Compound & Space group & System & Method & Remark & Result \\
\hline
(0001) ScTi$_3$In$_3$ surface & No. 176 & 7.0 Å film & r²SCAN & - & surface energy 1.30 J/m^2 \\
BeHg$_3$S$_4$ & No. 215 & - & SevenNet-0 (machine-learned potential) & - & E$_f$ -0.30 eV atom⁻¹ \\
BeAg2SnTe2S2 & C2 & - & BEEF-vdW & - & volume 26.8 A^3/atom \\
K$_2$AlF$_6$ & - & (10-10) film, about 10 Å thick (on the ordered crystal's own axes), with Na for the outermost K & r²SCAN & - & E$_{vac}$ − E$_F$ 8.80 eV \\
PtBr2I2 & C2/m & Cr substituting for Pt, 1 in 5 & LDA & doubtful: the moment doesn't fit the electron count, so bands are partly filled on this k-mesh & net spin magnetisation per cell 2.119 μ_B; largest local magnetic moment (spin contribution) 2.849 μ_B \\
In3GaAl4As8 & Pm & - & PBEsol & doubtful & static dielectric constant 14.2 \\
AgAlSTe & No. 9 & - & PBEsol & - & CBM effective mass 0.14 m_e \\
(100) ordered YAs$_{0.2}$Sb$_{0.8}$ surface & No. 139 & 8.6 Å film & LDA & - & E$_{vac}$ − E$_F$ 4.18 eV \\
BaAgIn$_6$ & No. 123 & neutral Ba antisite on the In site ($\mathrm{Ba_{In}}$) (next to 2 Ag and 3 In), 32-atom cell & PBEsol & - & density of electronic states g(E) within roughly 0.4 eV on either side of the Fermi level 0.356 states/eV per atom \\
(110) NbMnFeAl surface & No. 216 & 10.4 Å film & TASK & doubtful & E$_{vac}$ − E$_F$ 4.29 eV \\
In$_2$Al$_6$SnSb$_7$ & No. 44 & middle pair & PBEsol & doubtful: the cells may differ in a second way, such as a distortion that only some of them made, so their differences needn't come from the stated change & theoretical largest eigenvalue gap in the neighborhood of the Fermi level 0.453 eV \\
SrAu$_3$Ga$_2$ & No. 191 & - & r²SCAN & doubtful: the k-mesh, or the interpolation on it, may be too coarse & a 5.883 Å; c-axis length 4.121 Å; mean Sr–neighbor distance (18 nearest neighbors) 3.526 Å \\
NbPtAu & No. 63 & - & LDA (VWN) & - & theoretical band gap 0.00 eV \\
Ag2SiAs2 & I-42d & (110) surface, 9.6 Å film & r²SCAN & - & ionization potential 5.22 eV \\
Ba$_3$Ta$_2$TiO$_9$ & No. 164 & - & TASK & - & density of electronic states g(E) within roughly 0.4 eV on either side of the Fermi level 0.252 states/eV per atom \\
LaRhSn$_2$ & No. 166 & Rh-site Ag ($\mathrm{Ag_{Rh}}$), 1 in 8 & r²SCAN & - & density of electronic states g(E) within roughly 0.4 eV on either side of the Fermi level 0.466 states/eV per atom \\